Task: estimate the PBE0-D3(BJ)/SMD//B3LYP-D4 result for the aqueous cleavage of the Si-Si bond of SiH2-SiH2 in the ring SiH2(SiH2)4 (a cluster model of amorphous silicon) by F⁻ (3 additional explicit waters, etchant concentration 1 mol/L, associative mechanism, alternative to the lowest-energy path located) (remark: this method missed its lab check; rough, as a constrained structure stands in for a saddle).
Answer: Gibbs energy barrier at 25 °C (largest rise from the reactants or any minimum reached first) 90.2 kJ/mol

Q: What does r2SCAN + Boltzmann transport give for bcc Mo(211) under a thin melt-quenched SiO2 layer (layer of 39 atoms per nm², mean of 2 samples, 146 Å² surface cell) (remark: this method missed its lab check; a learned potential made the layer)?
A: The diffuseness 1 - p of electron scattering (share of drift momentum lost, 0 if specular) is 0.726, the added resistivity times thickness per surface of a thick film (averaged over current directions) is 8.33 μΩ cm nm, the added resistivity times thickness per surface of a thick film (current along [1-1-1]) is 7.38 μΩ cm nm and the added resistivity times thickness per surface of a thick film (current along [01-1]) is 9.28 μΩ cm nm.

Q: What does LAK on r2SCAN geometries give for an O atom (bonded to 2 In and 1 Ga; 3.79 Å from the defect) at interstitial H (charge -1; as a hydroxyl; nearest metals Ga at 2.4 Å, In at 2.7 Å, In at 2.8 Å, In at 2.8 Å and In at 3.2 Å) in a-In-Ga-O (cation ratio In:Ga = 2:1) (remark: such values missed their lab check; a learned potential made the glass; it may ionize in a larger cell; metals trap two of the electrons, and in HSE06 such forms are almost never as stable as charge +1)?
A: The quadrupole coupling C_Q of ¹⁷O is 4.79 MHz.

Q: What does r2SCAN+rVV10 give for the etch step (*O)2SiF2 + H2O(g) → (*O)SiF2(OH) + *OH (H2O breaking the Si-O back bond; once the site has reacted with 1 HF) on amorphous SiO2 with a surface OH concentration of 4.1 × 10¹⁴ cm⁻² (starting geometry around one Si atom: Si-F bonds of 1.57 and 1.58 Å, Si-O bonds of 1.59 and 1.61 Å, in a cell of 1.45 nm²) (remark: one patch of a glass that a learned potential made; one site of one small amorphous model; the surface is metastable, as it has a lower form)?
A: The zero-point correction to the activation barrier (from the adsorbed state) is -0.11 eV, the zero-point correction to the transition-state energy (relative to the separated reactants) is -0.01 eV, the zero-point correction to the adsorption energy before reaction is 0.1 eV and the zero-point correction to the reaction energy (from the separated reactants to the product) is 0.08 eV.

Q: What does scalar-relativistic r2SCAN give for a free pair of neutral krypton and xenon atoms (lowest-lying state found, classical elastic scattering, repulsive part of the interaction, Kr initially at rest, vs. Xe lab kinetic energy) (remark: this method missed its lab check on noble gases' repulsion below 80 eV)?
A: The nuclear stopping cross section (at 257 eV) is 738 eV Å², the nuclear stopping cross section (at 770 eV) is 1290 eV Å², the nuclear stopping cross section (at 2567 eV) is 2280 eV Å² and the nuclear stopping cross section (at 7700 eV) is 3560 eV Å².

Q: What does r2SCAN+rVV10 give for H-for-O substitution at the (100)-plane 180° ferroelectric domain wall in o-phase (Pca2_1) Hf0.5Zr0.5O2 (with the tetragonal pattern reversed and the polar layers in register, cations ordered in planes that alternate along c, charge +1, defect at (0.25, 0.75, 0.25) of the non-polar parent's cell, 3-fold O site, one defect per 51 Å² of wall, wall moving with oxygen crossing the cation plane) (remark: not checked against measurements)?
A: The barrier for the same area of wall without the defect is 0.112 eV.

Task: estimate the GGA-PBEsol result for layered hexagonal (held flat) Al0.83Sc0.17N with O on 6.25% of anion sites and compensating vacancies on 2.08% of cation sites (σ = 0, single SQS configuration, Al39Sc8N45O3) (remark: not checked against measurements).
Answer: lattice constant a 3.369 Å and lattice constant c 4.198 Å

Task: estimate the HSE result for an O vacancy (charge +1; the missing O was bonded to 2 In and 1 Zn; nearest metals In at 2.1 Å, Zn at 2.5 Å, In at 2.5 Å, Ga at 3.1 Å and Ga at 3.6 Å) in amorphous InGaZnO4 of low density (4.75 g/cm³) (remark: not checked against measurements; a learned potential made the glass).
Answer: energy relative to the mean of the two neighbouring charge states (positive if this form is never stable) 0.46 eV

Task: estimate the r2SCAN+rVV10 result for monoclinic HfO2 (P21/c) with uncompensated O vacancies on 1.56% of O sites (coherent with the polar phase's (111) plane at +2% biaxial strain, in its own energetically preferred orientation, Hf32O63 simulation cell).
Answer: effective coordination number of Hf 6.6, mean bond length of Hf 2.123 Å, effective coordination number of O 3.4 and mean bond length of O 2.120 Å

Q: What does binary-encounter-Bethe (BEB) theory on Hartree-Fock orbitals with an ωB97M-V threshold give for gaseous Zn(NEt2) (name: (diethylamido)zinc) (remark: not checked against measurements)?
A: The peak total electron-impact ionization cross section is 16.0 Å² and the electron energy at the peak of the ionization cross section is 76 eV.

Task: estimate the GGA-PBEsol result for wz-Al0.67Sc0.33N with Ge and compensating vacancies on 12.5% and 4.17% of the cation lattice sites, respectively (σ = 0, single SQS configuration, Al24Sc16Ge6N48).
Answer: longitudinal sound speed along c at open circuit 7.95 km/s

Q: What does DD-PBE0 give for N on O's site in amorphous In-Ga-Zn oxide (In:Ga:Zn = 5:1:3) (at an O site originally bonded to Zn at 1.99 Å, In at 2.05 Å, In at 2.09 Å) (remark: a learned potential made the glass; not checked against measurements, and a related check on crystals missed; one site in one model)?
A: The transition level below conduction band (+1/-1) is 0.84 eV and the transition level above valence band (+1/-1) is 2.00 eV.

Task: estimate the vdW-DF2 result for RuCp2/Mo(110) (clean surface) (intact molecule, surface coverage 0.89 nm^-2) (remark: partly dissociated, with a bond stretched by over 18%).
Answer: shortest bond from adsorbate Ru to surface Mo 2.45 Å

Task: estimate the r2SCAN+rVV10 result for Ti/C co-substituted wurtzite AlN (2.08% of cation sites Ti, 2.08% of anion sites C) (no applied stress, one SQS realization with cell contents Al47TiCN47, uniformly poled (one domain)).
Answer: clamped-ion piezoelectric constant e33 -0.46 C/m², internal-strain part of the piezoelectric constant e33 2.00 C/m² and clamped-ion elastic constant C33 466 GPa

Q: What does r2SCAN+rVV10 give for the reaction Ge-H* + SiMe3(NMe2) → Ge-SiMe3* + HNMe2 (ligand exchange on a hydrogen-ended surface) on Ge(100)-(2×1) with H-Ge-Ge-H surface dimers (cell cross-section 1.28 nm² parallel to the surface) (remark: not checked against measurements)?
A: The adsorption energy before reaction (negative if bound) is -0.46 eV, the reaction energy (from the separated reactants to the separated products) is -0.10 eV, the reaction energy (from the separated reactants to the adsorbed products, before desorption) is -0.41 eV and the desorption energy of the gaseous product is 0.31 eV.

Task: estimate the rev-vdW-DF2 result for Re on S's site in free-standing monolayer 2H-MoS2.
Answer: most stable charge with Fermi level in mid gap 0.00 e

Q: What does PBE0-D3(BJ) give for the gas-phase reaction HfF4(OMe2) → HfF4 + Me2O?
A: The Hf-O distance to the leaving ligand in the reactant is 2.342 Å, the total Wiberg-Mayer bond order to the leaving ligand is 0.26, the relaxed force constant of the bond that breaks is 77 N/m, the Bader charge on the leaving ligand in the reactant is 0.06 e and the electronic dissociation energy to unrelaxed fragments is 112 kJ/mol.

Q: What does r²SCAN give for an O atom (bonded to 3 Ga; 3.24 Å from the defect) at an O vacancy (charge +2; the missing O was bonded to 3 Ga; nearest metals Ga at 2.0 Å, Ga at 2.1 Å, Ga at 2.5 Å, In at 3.0 Å and Ga at 3.3 Å) in a-In-Ga-O (cation ratio In:Ga = 1:5) (remark: such values missed their lab check; a learned potential made the glass)?
A: The quadrupole coupling C_Q of ¹⁷O is 6.20 MHz and the field-gradient asymmetry η is 0.26.

Task: estimate the LDA result for Be-Sn co-doped wurtzite GaN with 16.7% Be and 16.7% Sn on the cation sites (σ = 0, Ga32Be8Sn8N48 SQS (one configuration), homogeneous P reversal, wurtzite → h-BN-like → inverted wurtzite) (remark: the same calculation in r2SCAN+rVV10 missed its lab check; real films switch at far lower fields).
Answer: intrinsic coercive field from the path's steepest slope (forward) 33.3 MV/cm and intrinsic coercive field from the path's steepest slope (backward) 32.7 MV/cm

Q: What does GGA-PBEsol give for Zr on Al's site in L12 Al3Sc in Pm-3m (remark: not checked against measurements)?
A: The lowest principal value of the elastic dipole (positive if it expands the crystal) is 6.2 eV, the middle principal value of the elastic dipole (positive if it expands the crystal) is 6.2 eV and the highest principal value of the elastic dipole (positive if it expands the crystal) is 9.5 eV.

Task: estimate the PBEsol ΔSCF on r2SCAN geometries result for a Hf atom (bonded to 7 O at 2.03 to 2.82 Å; 3.0 Å from the defect's centre; 2.8 Å into the amorphous HfO2 from the electrode's outer plane) at F on N's site (in the electrode's outer plane) in a stack of TiN(001)/amorphous HfO2/TiN(001) with an excess of 5.2 O atoms nm⁻² (remark: atoms' shifts narrowly missed their lab check; one small model of the interface; the stack has a lower, rebuilt form; includes a wider rearrangement of the stack; atoms move off their sites; the shift's zero is unsure by a few tenths of an eV; the frozen core made Hf's shifts 21% too large in test molecules).
Answer: core-level Hf 4f binding-energy shift (relative to the mean line 3 to 5.5 Å from the metal in the amorphous HfO2 without the defect) 0.26 eV, initial-state part of the Hf 4f shift (relative to the mean line 3 to 5.5 Å from the metal in the amorphous HfO2 without the defect) 0.53 eV and final-state (screening) part of the Hf 4f shift (relative to the mean line 3 to 5.5 Å from the metal in the amorphous HfO2 without the defect) -0.27 eV

Q: What does r2SCAN+rVV10 give for a surface Zr atom (bonded to 6 O, and to N of the adsorbate; 0.8 Å below the adsorbate-free surface's top heavy atom) beside intact adsorbed SiMe3(NMe2) on clean m-ZrO2(-111) (at a coverage of 0.75/nm²)?
A: The shortest bond length Zr-O is 2.00 Å, the longest bond length Zr-O is 2.32 Å and the bond length Zr-N (to the adsorbate) is 2.56 Å.

Q: What does r2SCAN+rVV10 give for a C atom (bonded to H, 2 C and Ru, and to Ru of the surface; one of 2 alike) of intact adsorbed Ru(EtCp)2 on bare Ru(0001) (coverage 0.99 per nm²) (remark: at best metastable, as a reacted form is lower)?
A: The bond length C-H is 1.08 Å, the shortest bond length C-C is 1.45 Å, the longest bond length C-C is 1.48 Å, the bond length C-Ru is 2.19 Å, the bond length C-Ru (to the surface) is 2.36 Å and the height above the adsorbate-free surface's top heavy atom is 2.4 Å.

Q: What does PBEsol + Landauer transport give for the NiSi(010)/B/NiSi(010) sandwich (MnP-type NiSi, 7 B atoms per nm²) (stacking from bottom to top, close-packed rows parallel) (remark: the same calculation in r2SCAN missed its lab check on sharp joins of pure metals; an idealized interface)?
A: The specific resistance is 1.59 fΩ m², the mean electron reflection probability is 47.5 % and the Landauer conductance per area is 0.2992 ×10¹⁵ S/m².

Q: What does transition-state theory on optB88-vdW//r2SCAN+rVV10 give for the reaction Hf(NMe2)4 → C8H23HfN4* + H* (by C-H scission; Hf(NMe2)4 = tetrakis(dimethylamido)hafnium) at a full inhibitor layer of 2,2,6,6-tetramethyl-3,5-heptanedione (enol) (bound by Hthd → C11H19O2* + ½ H2; 1.3 per nm²) on Cu (111), bare (surface cell area 1.48 nm², p = 10 Pa) (remark: not checked against measurements; the inhibitors move aside, over an unknown barrier; with estimated vibrations)?
A: The log10 of the rate constant of the reaction from the adsorbed state in s⁻¹ (250 °C) is -0.7.

Q: What does DD-PBE0 on HSE06 geometries give for Sb on N's site in β-Si3N4 in P63/m (charge +1, spin 1/2, on the N site with 3 Si at a mean 1.74 Å, about Cs symmetry, nucleus: Si with 4 N at 1.68 to 1.96 Å, 2.61 Å from the atom with the most spin) (remark: this charge is never the stable one)?
A: The net spin on the atom (in its Voronoi cell) is 0.141 electrons.

Task: estimate the PBE0-D3(BJ)//ωB97X-D3(BJ) result for the gas-phase dissociative electron attachment e⁻ + NEt → CH3CHN + H⁻ (parent molecule: ethylnitrene) (remark: not checked against measurements).
Answer: thermochemical threshold energy at 0 K 0.74 eV

Q: What does ωB97M-V/C-PCM//B3LYP-D4 give for the acetic acid attack in water that cleaves the Ta–O bond of a TaO(OH)2-OTaO(OH)2 cluster used to model Ta2O5 (3 additional explicit water molecules, 1 M etchant, pathway in which the metal first binds the incoming group) (remark: this method missed its lab check; the change with temperature is unreliable; the metal has fewer neighbors than in many solids, so may react far more easily than its film; the metal may hold too few waters; ωB97M-V's barriers on metals are below measured ones; forms with a further bridge, which can be much lower, were left out)?
A: The log10 of the Eyring rate per bond in s⁻¹ (80 °C, 1 mol/L of etchant) is -0.6.

Q: What does rev-vdW-DF2 give for zinc diphosphide (ZnP2) in P41212, tetragonal?
A: The shortest P-P distance is 2.187 Å and the shortest P-Zn distance is 2.356 Å.

Task: estimate the r2SCAN + Boltzmann transport with a constant mean free path result for ScOsB2 in Pnma, orthorhombic (DFT-r2SCAN optimised structure, b0 < a0 < c0) (remark: this method missed its lab check; the bands' parts of the mean Hall coefficient nearly cancel, so unequal scattering could change even its sign).
Answer: ordinary weak-field Hall coefficient at 295 K (negative if electron-like) (field along a) -11.7 ×10⁻¹⁰ m³/C, ordinary weak-field Hall coefficient at 295 K (negative if electron-like) (field along b) 2.07 ×10⁻¹⁰ m³/C, ordinary weak-field Hall coefficient at 295 K (negative if electron-like) (field along c) 1.09 ×10⁻¹⁰ m³/C and ordinary weak-field Hall coefficient at 295 K (negative if electron-like) (averaged over directions) -2.85 ×10⁻¹⁰ m³/C

Task: estimate the RPBE//r2SCAN+rVV10 result for the reaction Cl* + H* → HCl(g) (recombinative desorption) at two bonded surface atoms (Si-Cl and Si-H) on otherwise H-saturated Si(110) (cell cross-section 1.25 nm² parallel to the surface) (remark: r2SCAN+rVV10 missed its lab check on barriers).
Answer: activation barrier 2.55 eV, reverse barrier (from the adsorbed products) 0.02 eV and overall barrier (largest rise from any state to a later one, desorption included) 2.55 eV

Task: estimate the DD-PBE0 on HSE06 geometries result for H_i in aluminum nitride (AlN) (charge 0, spin 1/2, about C3v symmetry, nucleus: N with 4 Al at 1.88 to 1.92 Å and 1 H at 2.11 Å, 2.11 Å from the atom with the most spin, mean of 3 alike) (remark: this charge is never the stable one).
Answer: isotropic ¹⁴N hyperfine coupling a 12.9 MHz, axial ¹⁴N hyperfine coupling b (A∥ = a + 2b) 3.56 MHz, quadrupole coupling eQVzz/h of ¹⁴N 0.20 MHz and net spin on the atom (in its Voronoi cell) 0.064 electrons